Calculated properties

SnHPO4 (P21/c); r2SCAN+rVV10; average Bader volume of Sn 22.9 Å³; average Bader volume of H 1.3 Å³; average Bader volume of P 2.8 Å³; average Bader volume of O 15.2 Å³
Cs4RbCuO2Se (P4/mmm); r2SCAN+rVV10; electron effective mass mn* (density of states) 0.63 m0; CB effective density of states at room temperature 1.3e+19 cm⁻³; spacing of the two lowest CBs 0.98 eV; hole effective mass mp* 2.7 m0; hole DOS mass mdh 9.0 m0; 300 K effective density of valence-band states NV 6.8e+20 cm⁻³